Task: estimate the r2SCAN result for AlNi₃Nb₂ in R3̄m.
Answer: formation energy -0.37 eV atom⁻¹

Task: estimate the r2SCAN+rVV10 result for HfHgN₂ in R3̄m.
Answer: formation energy -0.88 eV atom⁻¹

Task: estimate the r2SCAN+rVV10 result for AgSbS₂ in C2/c.
Answer: formation energy -0.25 eV atom⁻¹
Experiment gives AgSbS2 (phase not stated) a formation enthalpy of -103 kJ/mol (298 K, EMF).

Task: estimate the r2SCAN result for CoMg₂H₆ in Fm3̄m.
Answer: formation energy -0.24 eV atom⁻¹

Q: What does r2SCAN give for CsLi2Tl2Sn2 in R-3m?
A: The formation energy is -0.26 eV atom⁻¹.

Task: estimate the PBEsol result for Be₂PtPd in I4/mmm.
Answer: formation energy -0.71 eV atom⁻¹

Q: What does r2SCAN+U give for orthorhombic LiVO₅P?
A: The formation energy is -2.58 eV atom⁻¹.

Q: What does r2SCAN give for BaF₂ in P6₃/mmc?
A: The formation energy is -4.09 eV atom⁻¹.
When BaF2 (Fm-3m) is measured, the formation enthalpy is -4.1703 eV/atom (298 K).

Q: What does r2SCAN give for tetragonal ReCsO₄ in I4₁/a?
A: The formation energy is -2.05 eV atom⁻¹.
Experimentally, ReCsO4 (Pnma) has a formation enthalpy of -1076 kJ/mol (298 K).

Task: estimate the r2SCAN+rVV10 result for Ni₅Bi₂O₁₂ in C2/m.
Answer: formation energy -1.10 eV atom⁻¹

Task: estimate the HSE06 result for Ni₃LiSi₂O₈ in C2/m.
Answer: formation energy -2.04 eV atom⁻¹

Task: estimate the HSEsol result for Rb₂As₃ in Fmmm.
Answer: formation energy -0.45 eV atom⁻¹